First-principles data

Q: What does r2SCAN give for an O atom (bonded to 2 Ga and 1 Zn; 3.01 Å from the defect) at an O vacancy holding one H (charge -1; as H on metal; the missing O was bonded to 2 In and 1 Ga; nearest metals Zn at 1.7 Å, In at 2.0 Å, In at 2.5 Å, Zn at 3.0 Å and Ga at 3.5 Å) in amorphous phase of InGaZnO4 (270 K/ps quench) (remark: not checked against measurements; a learned potential made the glass; it may ionize in a larger cell; metals trap two of the electrons, and in HSE06 such forms are almost never as stable as charge +1; without the cell's charged background, about 0.2 eV higher per unit of positive charge; with the core hole its sign may differ)?
A: The initial-state contribution to the O 1s binding energy shift from the average over O atoms in the defect-free film is -0.11 eV and the initial-state ΔBE(O 1s) vs. the same atom without the defect is -0.14 eV.

Task: estimate the r2SCAN result for an O atom (of a hydroxyl; neighbours Zn at 1.93 Å (which has 4 O), Zn at 2.02 Å (5 O), Zn at 2.38 Å (5 O); H at 0.971 Å; 0.97 Å from the defect) at interstitial H (charge -1; as a hydroxyl; nearest metals Zn at 2.4 Å, Zn at 2.4 Å, Ga at 2.5 Å, Zn at 2.6 Å and Ga at 2.8 Å) in non-crystalline In–Ga–Zn oxide with [In]:[Ga]:[Zn] = 4:2:3 (remark: not checked against measurements; a learned potential made the glass; it may ionize in a larger cell; metals trap two of the electrons, and in HSE06 such forms are almost never as stable as charge +1; without the cell's charged background, about 0.2 eV higher per unit of positive charge; with the core hole its sign may differ).
Answer: initial-state contribution to the O 1s binding energy shift from the average over O atoms in the defect-free film 0.52 eV and initial-state ΔBE(O 1s) vs. the same atom without the defect 0.44 eV

Task: estimate the r2SCAN result for an O atom (bonded to 2 In and 2 Zn; 2.63 Å from the defect) at an O vacancy holding one H (charge -1; as H on metal; the missing O was bonded to 3 In and 1 Zn; nearest metals In at 2.0 Å, In at 2.1 Å, Zn at 2.3 Å, In at 2.5 Å and Zn at 3.3 Å) in non-crystalline In–Ga–Zn oxide with [In]:[Ga]:[Zn] = 2:1:1 (remark: not checked against measurements; a learned potential made the glass; it may ionize in a larger cell; metals trap two of the electrons, and in HSE06 such forms are almost never as stable as charge +1; includes a lasting rearrangement of the glass; without the cell's charged background, about 0.2 eV higher per unit of positive charge; with the core hole its sign may differ).
Answer: initial-state contribution to the O 1s binding energy shift from the average over O atoms in the defect-free film 0.46 eV and initial-state ΔBE(O 1s) vs. the same atom without the defect -0.22 eV